compound  space group  system  functional  lattice contribution to the thermal conductivity [W/m-K]  isotope-pure lattice thermal conductivity (LTC) [W/m-K]  κL at 100 nm grain size [W/m-K]  lattice thermal diffusivity [mm²/s]  CV [MJ/(m³ K)]  anharmonic phonon line width in % of frequency (heat-capacity-weighted average)
AgGaSeS  Cc, No. 9  calculated at 300 K  r2SCAN  0.73  0.73  0.61  0.44  1.67  4.2